Compound & System & Functional & Remark & Core-level C 1s binding-energy shift (relative to C bonded to 3 H and O in gaseous MeOH, after adding the adsorbate-free surface's work function) [eV] & Initial-state part of the C 1s shift (relative to C bonded to 3 H and O in gaseous MeOH, after adding the adsorbate-free surface's work function) [eV] & Final-state (screening) part of the C 1s shift (relative to C bonded to 3 H and O in gaseous MeOH, after adding the adsorbate-free surface's work function) [eV] \\
\hline
bare Ir(111) & C atom (in CH2O; bonded to 2 H and O, and to Ir of the surface) of the adsorbed product of the step OMe* → H2C=O* + H* (earlier: OMe is adsorbed alone), coverage 0.98 per nm² & r2SCAN ΔSCF on r2SCAN+rVV10 geometries & not checked against measurements; the product may have lower forms & -2.62 & 1.41 & -4.03 \\